Formula	Case	Functional	Remark	Result
the reaction H2O* → OH* + H* on Mo(321) precovered with 10.8 F per nm²	1.11 nm² cell	RPBE//rev-vdW-DF2	not checked against measurements	energy of reaction with all species adsorbed separately -0.48 eV
reaction SiHCl₃* → SiHCl₂* + Cl* on Si-terminated tetragonal MoSi₂(112) precovered with 2.4 (CH₃)₃CN per nm²	1.65 nm² surface supercell	harmonic transition-state theory on RPBE//rev-vdW-DF2	the layer rearranges into a higher form than its reference, and a lower one may exist; the barrier may be too low, as DFT didn't follow the whole path	base-10 logarithm of the per-site reverse rate constant in s⁻¹ at 300 °C and unit coverages -8.2
zinc-blende GaAs	Si at the As position paired with a Ga antisite on the As site, energetically preferred configuration in each charge state	HSE06 hybrid DFT	the spin is unsure	(0/-1) charge transition level above the VBM at -1.5% hydrostatic volume change 0.334 eV; (0/-1) charge transition level above the VBM at +1.5% hydrostatic volume change 0.342 eV; ε(0/-1) − E_VBM at +2% (001) biaxial strain, lowest-energy orientation 0.236 eV; (0/-1) charge transition level above the VBM at -1% strain under uniaxial stress along [110], most favorable defect orientation 0.260 eV; (0/-1) charge transition level above the VBM at +1% strain under uniaxial stress along [110], most favorable defect orientation 0.327 eV
SiClN(C(CH3)(NCH(CH3)2))(CH(CH3)2) adsorbed on Ni/Si-terminated NiSi(010) (axes b < a < c)	-	optB88-vdW//rev-vdW-DF2	the same calculation in rev-vdW-DF2 missed its lab check	formation energy with gas-phase CH₄, NH₃, SiH₄, HCl and H₂ molecules as reference 3.20 eV